## Zn2CuAg (Imma, #74)
SevenNet-0 (machine-learned potential) results
remark: doubtful: the cell and its end members may not have kept one structure
formation energy referenced to the Fd-3m phases of ZnAg and ZnCu: 16.89 meV/atom